Formula, Symmetry, Case, Theory, Remark, Result
sulfur–gold neutral-atom pair in isolation, -, "lowest electronic state found, relative to the separate atoms", scalar-relativistic Hartree-Fock, not checked against measurements, potential energy of interaction with the atoms 0.3 Å apart 7422.8 eV; potential energy of interaction with the atoms 0.35 Å apart 4993.0 eV; potential energy of interaction with the atoms 0.4 Å apart 3469.2 eV; potential energy of interaction with the atoms 0.45 Å apart 2458.5 eV; potential energy of interaction with the atoms 0.5 Å apart 1779.5 eV; potential energy of interaction with the atoms 0.6 Å apart 996.6 eV
clean (110) surface of molybdenum, -, "reaction InMe3 → InMe2* + Me* (InMe3 = trimethylindium) at a full inhibitor layer of aniline (bound by aniline → C6H6N* + ½ H2; 2.6 per nm²), 1.54 nm² cell", r²SCAN+rVV10, not checked against measurements, "reaction energy before product desorption, relative to the separated reactants 1.05 eV"
pristine tungsten (110) substrate, -, "surface W atom (bonded to 10 W, and to O and C of the adsorbate; level with the adsorbate-free surface's top heavy atom; one of 3 alike) beside intact adsorbed tricarbonyl(2,3-dimethylbutadiene)ruthenium, coverage 0.88 per nm²", r²SCAN ΔSCF on r²SCAN+rVV10 geometries, "its lab check passed, but had no case like this; at best metastable, as a reacted form is lower", "W 4f7/2 binding energy (referenced to the Fermi level, calibrated to one measured line) 31.38 eV; W 4f7/2 relative binding energy (substrate line set to zero) -0.01 eV; initial-state contribution to the W 4f7/2 core-level shift relative to the substrate peak 0.09 eV; ΔBE_final(W 4f7/2) vs. substrate peak -0.10 eV"
lone tungsten atom on a free-standing one-layer 1T-SnS₂ membrane with one missing S atom in the top face, -, -, RPBE on r²SCAN+rVV10 geometries, the same calculation in r2SCAN+rVV10 missed its lab check; may not be converged, "Eb at the lowest-energy site, relative to the free atom (positive = bound) 7.64 eV; transition-state energy for penetration relative to the free atom -4.43 eV; energy change from an adatom on the pristine sheet to the most stable site -2.44 eV; energy at the top of the pass-through path measured from the adatom state on the pristine monolayer 0.77 eV"
SiH₂Cl₂ adspecies on the Si termination of Mo₅Si₃(110), -, -, rev-vdW-DF2, this method missed its lab check on binding energies, "G_ads (harmonic), 10 Pa, 200 °C -0.15 eV; G_ads (harmonic), 10 Pa, 300 °C 0.10 eV; G_ads (harmonic), 10 Pa, 400 °C 0.35 eV"
atomic N adsorbed on amorphous HfO2 with 6.7 F per nm², -, coverage 0.84 per nm², r²SCAN+rVV10, "one small patch, and a learned potential made the glass; the surface is metastable, as it has a lower form; a bond of the surface opens", shortest bond from adsorbate N to surface Hf 2.15 angstrom; shortest bond from adsorbate N to surface O 1.36 angstrom
SiCl2 adsorbed on Ni/Si-terminated NiSi(111) precovered with 13.0 Si per nm², -, 1.16 nm² cell, optB88-vdW//rev-vdW-DF2, the same calculation in rev-vdW-DF2 missed its lab check on clean surfaces, "surface binding energy of the adsorbate, Eb (negative if bound) -2.16 eV; change in adsorbate binding energy from the clean surface (positive = weakened, negative = strengthened) 0.23 eV"
Li5Ni3N3, P-62m, -, LAK, not checked against measurements, spin-summed Fermi surface area 26.5 Å⁻²; average Fermi velocity 6.16 ×10⁵ m/s; Fermi-level DOS per atom 0.301 states/(eV atom)
α-cristobalite SiO₂ (101) with silanol number αOH = 4.9 nm⁻² (single silanols), -, "surface O atom (bonded to H and Si, and to Hf of the adsorbate; 0.1 Å below the adsorbate-free surface's top heavy atom) beside the adsorbed product of the step La-O-H* + HfCl4 → La-O-HfCl3* + HCl (earlier: LaCp3 binds at O-H and loses Cp as CpH, then H2O replaces the grafted group's Cp with OH, releasing CpH (twice)), coverage 0.61 per nm²", r²SCAN+rVV10, the product may have lower forms, interatomic distance between bonded O and H atoms 0.97 angstrom; interatomic distance between bonded O and Si atoms 1.67 angstrom; O–Hf(ads) bond length 2.35 angstrom
gas-phase dissociative electron attachment e⁻ + SeH(SiMe3) → Se(SiMe3)⁻ + H, -, -, ωB97M-V//ωB97X-D3(BJ), not checked against measurements, thermochemical reaction threshold ΔE(0 K) 0.85 eV
the gas-phase reaction InH2(OiPr) → InH3 + Me2CO, -, -, transition-state theory on r²SCAN-D4//PBE0-D3(BJ), not checked against measurements; the saddle lies below the separated products, log10 of the high-pressure-limit unimolecular rate constant k∞ in s⁻¹ at 200 °C 3.5; log10 of the high-pressure-limit unimolecular rate constant k∞ in s⁻¹ at 300 °C 5.1; log10 of the high-pressure-limit unimolecular rate constant k∞ in s⁻¹ at 400 °C 6.3
the gas-phase dissociative ionization e⁻ + CF3CHFCF3 → CF3CHFCF2 + F⁺ + 2 e⁻, -, "parent molecule: 1,1,1,2,3,3,3-heptafluoropropane", B2GP-PLYP-D3(BJ)//ωB97X-D3(BJ), this method's mean absolute error is over its lab check's limit, thermochemical reaction threshold ΔE(0 K) 22.55 eV
amorphous In-Ga oxide (In:Ga = 1:1), -, "In atom (bonded to 5 O; 3.76 Å from the defect) at an O vacancy holding two H (charge +2; as one H on metal and a hydroxyl; the missing O was bonded to 1 In and 2 Ga; nearest metals Ga at 1.8 Å, Ga at 1.9 Å, In at 2.4 Å, Ga at 3.4 Å and In at 3.8 Å)", r2SCAN meta-GGA, "such values missed their lab check, which had only other elements; a learned potential made the glass", indium-115 quadrupolar coupling C_Q -274 MHz; electric-field-gradient (EFG) asymmetry η 0.85
fcc Cu(100) surface with 1 ML of H adsorbed in a (1×1) structure, -, primitive surface cell, r2SCAN meta-GGA, the layer's order was imposed, "d(Cu–H), mean over bonds between added atoms and substrate 1.85 angstrom"
amorphous SiC:H with a hydrogen content of 42 at.% (simulation cell Si₄₀C₄₄H₆₀), -, one triplet O2 molecule, r²SCAN+rVV10, "not checked against measurements; the glass is a bond-switching model; the search can miss sites where the gas takes an electron or reacts; in some cells the gas is partly an ion, which semilocal DFT favours, or another electronic state may be lower", "median permeation activation energy EP (5 cells, maximum along the most favorable pathway through the glass, measured from the free gas) 1.50 eV; E_perm incl. ZPE (top of easiest path through the glass vs. free gas, median of 5 cells) 1.55 eV; median percolation barrier for diffusion through 5 glass cells, each measured from its deepest site 1.43 eV; E_top − E_site for diffusion, ZPE included (highest point of the easiest path through the glass above the lowest-energy site, 5-cell median) 1.43 eV"
β-Si3N4(0001) with 6.0 NH2 and 6.0 NH per nm², -, "reaction N-SiH2Cl* + NH3 → N-SiH2(NH2)* + HCl (co-reactant's ligand exchange; following N-H* + SiH2Cl2 → N-SiH2Cl* + HCl; the grafted Si is bonded to one NH of the surface), 1.50 nm² cell", HSE06-D3(BJ)//r²SCAN+rVV10, not checked against measurements, "energy of adsorption before reaction, with negative values for bound states -0.32 eV; reaction energy with both reactants and products at infinite separation 0.63 eV; reaction energy from separated reactants to adsorbed products, before desorption -0.01 eV; ΔE_des of the gaseous product 0.64 eV"
"clean Si(001)-2×1, with its top layer of P", -, "neutral Sn atom on Si's site, 2.36 nm² cell", HSE06-D3(BJ)//r²SCAN+rVV10, "its k-points omit Γ, so the gap may be too wide", "computed gap of the thin slab with its surface states (with Sn in the second atomic layer) 1.63 eV; highest occupied level of the slab (with Sn in the second atomic layer, relative to vacuum) -6.08 eV; lowest unoccupied level of the slab (with Sn in the second atomic layer, relative to vacuum) -4.45 eV; computed gap of the thin slab with its surface states (with Sn in the third atomic layer (between the dimer rows)) 1.60 eV; highest occupied level of the slab (with Sn in the third atomic layer (between the dimer rows), relative to vacuum) -6.07 eV; lowest unoccupied level of the slab (with Sn in the third atomic layer (between the dimer rows), relative to vacuum) -4.47 eV"
CH2CH2OH adsorbed on Rh(111) precovered with 9.9 CO per nm², -, 1.01 nm² cell, r²SCAN+rVV10//rev-vdW-DF2, the same calculation in rev-vdW-DF2 missed its lab check on clean surfaces; the slab's lower magnetic state isn't used, "ΔE_form with CH₄, H₂O and H₂ gases as the energy reference 1.61 eV; change in adsorbate binding energy from the clean surface (positive = weakened, negative = strengthened) 0.23 eV"
diamond-cubic Ge, -, "point defect O_Ge, at the measured lattice, charge 0, atom: Ge with 1 O at 1.85 Å and 3 Ge at 2.44 to 2.56 Å, 1.9 Å from the defect", r²SCAN ΔSCF, such values missed their lab check; one k-point can split like atoms by about 0.3 eV, "initial-state component of the germanium 2p XPS chemical shift, referenced to the defect-free host 0.31 eV; screening contribution to the Ge 2p binding-energy shift with respect to the pristine crystal 0.20 eV"
the gas-phase protolysis SiBr4 + N2H4 → SiBr3NHNH2 + HBr, -, -, ωB97X-D3(BJ), -, activation entropy at 298 K and 1 bar relative to the separated reactants on the singlet surface -161.2 J/(mol K); vibrational zero-point component of Δ‡H on the singlet PES referenced to the separated reactants 5.7 kJ/mol
"zinc-blende ZnS(110), with one H2S for each top Zn, a third of them split into SH and H", -, "band of the S-H stretch of SH bonded to Zn (the lower in wavenumber of 2 such; one mode per cell), 1.2 nm² cell", rev-vdW-DF2, -, mean length of the bonds involved in the stretch 1.364 angstrom
m-HfO₂(001)/a-SiO₂ heterostructure, -, Hf atom (bonded to 6 O at 1.95 to 2.27 Å; 2.3 Å from the defect's centre; 1.4 Å into the monoclinic HfO2 from the interface) at an O vacancy (charge +2; 1.5 Å into the monoclinic HfO2 from the interface) in a stack, PBEsol ΔSCF on HSE06 geometries, atoms' shifts narrowly missed their lab check; one small model of the interface; the frozen core made Hf's shifts 21% too large in test molecules, Hf 4f binding energy shift with respect to the average peak position within the monoclinic HfO₂ without the defect 1.49 eV; initial-state contribution to the Hf 4f core-level shift relative to the average line inside defect-free monoclinic HfO₂ 1.46 eV; final-state (screening) contribution to the Hf 4f binding-energy shift with respect to the mean peak position inside the monoclinic HfO₂ without the defect 0.03 eV
Si–N bond cleavage in Si(NHSiH₃)₃-NH₂ (a silicon nitride cluster model) by OH⁻ with N(CH₃)₄⁺ in aqueous solution, -, "3 further explicit waters, etchant at 1 mol/L, its parts already together, associative path", LC-ωPBE-D3(BJ)/SMD//B3LYP-D4, this method missed its lab check; ωB97M-V's Si-N barriers are far below those from measured etch rates, Gibbs free energy barrier at 25 °C (largest rise from the reactants or any preceding minimum) 50.9 kJ/mol; log10 of the pseudo-first-order Eyring rate constant per bond in s⁻¹ at 25 °C and 1 mol/L preassociated etchant 3.9
monoclinic Ga₂O₃, -, "point defect Li_Ga, in its lowest form at each charge", HSEsol, not checked against measurements, relaxation volume ΔV_rel of the 0 charge state 2.5 Å3